Calculations on Ni2CuAl3 in No. 65 with mBEEF yield a N(E) within ~0.2 eV of E_F of 0.257 states/eV per atom.
With DFT-LDA, we obtain for CrMo2Os6Si3 in No. 71 (on the lattice of CrMo2Fe6Si3) a N(E) within ~0.4 eV of E_F of 0.634 states/eV per atom, a spin polarisation of the electronic states near the Fermi level of 10.66 % and a maximum site-projected spin moment of 1.216 μ_B.
With HLE16, we obtain for PdS6F2 in No. 12 (remark: doubtful) a m_h* (harmonic average over directions) of 2.255 m₀.
Calculations on scheelite-type CaMoO4 in No. 88 (+1.5% uniaxial strain along [110]) with DFT (PBEsol) yield a softest optical mode frequency at q = 0 (negative if unstable) of 106.6 cm⁻¹.
With SOGGA11, we obtain for MgSc2ZrO in P4/mmm a mean atomic volume of 18.4 Å^3/atom.
With PET-MAD-S 1.6 (machine-learned potential), we obtain for Sc2SnTe in No. 160 an enthalpy of formation of -0.94 eV/atom.
Calculations on CaWF6 in No. 225 with DFT (PBEsol) yield an enthalpy of formation of -2.87 eV/atom.
With AM05, we obtain for MoWSi2C4 in No. 156 an enthalpy of formation of 0.22 eV/atom.
With WC, we obtain for CaPdAuAg in No. 119 a N(E) within ~0.2 eV of E_F of 0.264 states/eV per atom and a mean carrier speed at the Fermi energy of 8.689 10⁵ m/s.
With DFT (PBEsol), we obtain for La4GaPS2 in No. 10 (on the lattice of Y4GaPS2) an electron-phonon coupling parameter of 0.291 and an electronic mean free path ℓ at room temperature of 7.465 nm.
Calculations on HfWSi in No. 62 with rVV10 (remark: doubtful: it includes the strain energy of another functional's geometry) yield an enthalpy of formation of -0.53 eV/atom.
Calculations on TaPd2Al in No. 123 (+2% biaxial strain in the (001) plane, other dimensions held) with DFT (PBEsol) yield a N(E) within ~0.2 eV of E_F of 0.636 states/eV per atom, a mean carrier speed at the Fermi energy of 5.225 10⁵ m/s, a strain energy per atom of 15.05 meV atom⁻¹ and a ⟨σ_∥⟩ (tension positive) of 7.715 GPa.